Task: estimate the HSE06 result for Pt$_5$Ga [P$\bar{6}$2m].
Answer: theoretical bandgap 0.0 eV

Q: What does HISS give for MgSc$_2$GeO$_6$ [R3]?
A: The theoretical bandgap is 7.3 eV.

Q: What does HSE06 give for CdMgS$_2$ [Pmn2$_1$] (uniaxial strain ε = -1.2% along [001])?
A: The theoretical bandgap is 3.0 eV.

Task: estimate the HSE06 result for MgYScPt$_2$ [I$\bar{4}$m2].
Answer: theoretical bandgap 0.0 eV

Task: estimate the HSE06 result for TiNbV$_2$N$_4$ [P3m1].
Answer: theoretical bandgap 0.0 eV

Task: estimate the LDA result for Hf$_3$ZrN$_2$S$_2$ [P3m1].
Answer: theoretical bandgap 0.0 eV

Q: What does HSE06 give for Zn$_2$LaCu [F$\bar{4}$3m]?
A: The theoretical bandgap is 0.0 eV.

Task: estimate the PBEsol result for A15 Nb3Os [Pm-3n].
Answer: theoretical bandgap 0.0 eV
In experiments on it, the band gap is 0 eV (A15, a metal, no gap).

Q: What does HISS+SOC give for Pt$_2$Cu$_2$AsPS$_4$ [Cm] (remark: doubtful)?
A: The theoretical bandgap is 1.1 eV.

Q: What does mBEEF give for SrCu2O3 [Cmmm] (at 5 GPa)?
A: The theoretical bandgap is 0.0 eV.

Task: estimate the HSE06 result for MgZrZnSn [Pmmm].
Answer: theoretical bandgap 0.0 eV

Q: What does HSE03 give for ZrPdAuAl [Imm2]?
A: The theoretical bandgap is 0.0 eV.

Q: What does PBEsol+DMFT give for HfMoGaC [P-3m1]?
A: The theoretical bandgap is 0.0 eV.

Task: estimate the HSE06 result for CsIF$_2$ [P6$_3$/mmc].
Answer: theoretical bandgap 3.9 eV

Task: estimate the DD-r²SCANH result for CsLi$_2$F$_3$ [I4/mmm].
Answer: theoretical bandgap 12.3 eV

Task: estimate the GLLB-SC result for Cd3HgZn2Te6 [P3m1].
Answer: theoretical bandgap 0.7 eV

Task: estimate the QSGW result for half-Heusler LiCdP.
Answer: theoretical bandgap 1.6 eV
As measured, it has a band gap of 1.3 eV (half-Heusler).

Task: estimate the optPBE-vdW result for Ge$_2$BiSbSe$_6$ [R3].
Answer: theoretical bandgap 0.2 eV

Q: What does HISS give for Ti2PtRe [P4/mmm]?
A: The theoretical bandgap is 0.0 eV.

Q: What does HSEsol give for PtPd$_2$Li [P4/mmm]?
A: The theoretical bandgap is 0.0 eV.

Q: What does DSH give for Ag2ZnSiSe2S2 [C2]?
A: The theoretical bandgap is 2.8 eV.

Task: estimate the LDA result for BeMgCd$_2$Te$_4$ [P$\bar{4}$2m] ((001)-plane biaxial strain: +0.8%).
Answer: theoretical bandgap 1.3 eV

Q: What does HSE03 give for Y$_3$GaSe$_2$ [Immm] ((001)-plane biaxial strain: -1%)?
A: The theoretical bandgap is 0.0 eV.

Task: estimate the HISS result for ZrCoNiSi2 [I-4m2] (+2% uniaxial strain along [001], other dimensions held).
Answer: theoretical bandgap 0.0 eV